formula	space group	system	functional	remark	formation energy [eV]
fcc Al	-	neutral C interstitial (Cᵢ), 36-atom cell, from the pure elements	PBE	doubtful: it includes the strain energy of another functional's geometry	1.5
NiCuAl	P3m1	neutral Cu vacancy (V_Cu), 27-atom cell, from the pure elements	PET-OMat-S (machine-learned potential)	-	1.2
Hf₂TiSe₆	C2/m	neutral Ti-on-Hf antisite defect (Ti_Hf), 27-atom cell, from the pure elements	r2SCAN+D3(BJ)	-	0.8
Mg₃As₂	P4₂/nmc	neutral Mg vacancy (V_Mg) (site 3 of 3), 40-atom cell, Mg-rich	PBEsol	-	3.3